First-principles data

Task: estimate the HSE06+D3 result for Ga2MgSe4 (R-3m).
Answer: formation energy from the elements -0.9 eV/atom

Q: What does HSEsol give for Sc24PtTe12S23 (Pmm2)?
A: The formation energy from the elements is -1.9 eV/atom.

Q: What does r2SCAN+D4 give for Ta6SeS (P4mm)?
A: The formation energy from the elements is -0.5 eV/atom.

Q: What does r2SCAN+rVV10 give for CsZr6BCl14 (Cmce)?
A: The formation energy from the elements is -2.2 eV/atom.

Task: estimate the GGA-PBEsol result for PbW6Ta13 (I4/mmm).
Answer: formation energy from the elements 0.0 eV/atom

Q: What does r2SCAN+rVV10 give for WHgO4 (C2/c)?
A: The formation energy from the elements is -1.7 eV/atom.
In the lab, it shows a formation enthalpy of -937 kJ/mol (298 K).

Q: What does r2SCAN+rVV10 give for CsSe4S5 (P-1)?
A: The formation energy from the elements is -0.2 eV/atom.

Q: What does r²SCAN give for AlGa2ZnGeN5 (P1)?
A: The formation energy from the elements is -0.7 eV/atom.

Task: estimate the HSEsol result for Hg2SO3F4 (P21/c).
Answer: formation energy from the elements -1.4 eV/atom

Task: estimate the r²SCAN result for Ni13Si3 (Im-3m).
Answer: formation energy from the elements -0.3 eV/atom

Task: estimate the r²SCAN result for NaY4C3 (P63/mmc).
Answer: formation energy from the elements -0.3 eV/atom

Q: What does r²SCAN give for Mg5Ba5Li4K6H30 (P1)?
A: The formation energy from the elements is -0.5 eV/atom.

Task: estimate the r²SCAN result for SnPb3Al2Zr8MgN4 (P3m1).
Answer: formation energy from the elements -1.0 eV/atom

Q: What does GGA-PBEsol give for ScY2Si2 (P4/mbm)?
A: The formation energy from the elements is -0.8 eV/atom.

Task: estimate the r2SCAN+rVV10 result for BaMg3CrO12P2 (P-3).
Answer: formation energy from the elements -2.8 eV/atom

Task: estimate the r2SCAN+rVV10 result for PdSeS (P21).
Answer: formation energy from the elements -0.3 eV/atom

Q: What does r2SCAN+rVV10 give for Ni7La2Ca3 (R3m)?
A: The formation energy from the elements is -0.2 eV/atom.

Task: estimate the GGA-PBEsol result for MoCrAl3Si (Pc).
Answer: formation energy from the elements -0.2 eV/atom

Q: What does r2SCAN+D4 give for GeTe2 (P42/nmc)?
A: The formation energy from the elements is 0.0 eV/atom.

Q: What does r²SCAN give for YTl3F6 (P21/c)?
A: The formation energy from the elements is -2.9 eV/atom.

Task: estimate the r2SCAN+rVV10 result for AgCuZnSnSe4 (I-4).
Answer: formation energy from the elements -0.4 eV/atom

Q: What does r2SCAN+rVV10 give for orthorhombic antiperovskite Ca3AsN?
A: The formation energy from the elements is -1.3 eV/atom.

Q: What does HSE give for LiSc2Ti2N5 (C2)?
A: The formation energy from the elements is -1.7 eV/atom.

Q: What does r2SCAN+U give for VMg10O12 (C2)?
A: The formation energy from the elements is -2.9 eV/atom.

Task: estimate the HSE result for CaSb2O4 (P42/mbc).
Answer: formation energy from the elements -1.8 eV/atom

Q: What does r²SCAN give for Zr3TeO8 (P21/c)?
A: The formation energy from the elements is -3.1 eV/atom.

Task: estimate the r²SCAN result for ordered Hf0.5Zr1.5Pd (P4mm).
Answer: formation energy from the elements -0.5 eV/atom

Task: estimate the r²SCAN result for Sr2BaSiO5 (I4/mcm).
Answer: formation energy from the elements -3.2 eV/atom

Task: estimate the r²SCAN result for La4FeIr5 (C2/m).
Answer: formation energy from the elements -0.6 eV/atom

Q: What does HSE give for AlBiO3 (Pcca)?
A: The formation energy from the elements is -2.1 eV/atom.

Q: What does r2SCAN+U give for Ca14Ti13H2O39 (Pm)?
A: The formation energy from the elements is -3.3 eV/atom.

Task: estimate the r²SCAN result for V2W10N13 (P4/mbm).
Answer: formation energy from the elements -0.6 eV/atom